Computed values

We ran rev-vdW-DF2 on an ordered monolayer of the amine C12H27N (R-NH2 → RNH2*, R = dodecyl) on clean rutile TiO2(110) (Γ = 3.49 molecules nm⁻², 2/cell) (remark: this kind of calculation missed its lab check; sensitive to the slab's thickness; such tilts were far too large) and found that its average angle between the molecular tails and the surface normal is 56 deg.